Computed values

r²SCAN predicts that S on the Si site at the (110) twin boundary in MnP-type NiSi (Si substitutional site, 3.3 Å off the boundary plane, 1 solute/0.68 nm²) (remark: not checked against measurements) has a segregation energy from a substitutional site in bulk NiSi (negative if bound) of 0.13 eV.